First-principles data

With HSE06 hybrid DFT, we obtain for interstitial oxygen close to the interface of SiO2 with the (11-20) face of 4H-SiC (1.0 Å from interface 2 in a-SiO2, bonded to 2 Si for q = +2 and to 2 Si for q = -2) (remark: one site in one model; includes a wider rearrangement of the stack; the defect moves or rebonds away from this site; its depth differs with its charge; this method missed its lab check; includes rebonding) an optical charge-transition level from charge +1 to +2, relative to the 4H-SiC VBM of 0.42 eV, a lattice relaxation energy following the vertical +1 → +2 transition of 1.52 eV and a ΔQ = (Σ m_i ΔR_i²)^½ between charge states +2 and +1 of 8.7 amu^½ Å.